Calculated properties

| Compound | System | Theory | Remark | Result |
|---|---|---|---|---|
| clean Au(111) | ordered monolayer of the phosphonic acid C7H9O3P (R-PO(OH)2 → RPO3H* + ½ H2, R = benzyl), 3.92 molecules per square nanometre, with 2 in the computational cell | rev-vdW-DF2 | without the herringbone reconstruction | average number of bonds anchoring the adsorbate to the surface 1.5 per molecule; mean O_ads–Au_surf bond length 2.30 Å |
| bare TiN(100) | ordered monolayer of the carboxylic acid C7HF5O2 (R-COOH → RCOO* + ½ H2, R = pentafluorophenyl), 2.8 molecules per nm², 1 per cell | rev-vdW-DF2 | - | average number of bonds anchoring the adsorbate to the surface 2 per molecule; mean O_ads–Ti_surf bond length 2.09 Å |
| bare hexagonal La2O3(0001) | ordered monolayer of the carboxylic acid C7H6O2 (R-COOH → RCOO* + H*, R = phenyl, H* on a surface anion), 2.99 molecules per nm², 2 per cell | rev-vdW-DF2 | includes a rearrangement of the surface | average number of bonds anchoring the adsorbate to the surface 4 per molecule; mean O_ads–La_surf bond length 2.79 Å |
| bare rutile TiO2(110) | ordered monolayer of the carboxylic acid C8H8O2 (R-COOH → RCOO* + H*, R = benzyl, H* on a surface anion), 3.49 molecules per nm², 2 per cell | rev-vdW-DF2 | sensitive to the slab's thickness | average number of bonds anchoring the adsorbate to the surface 1.5 per molecule; mean O_ads–Ti_surf bond length 2.05 Å |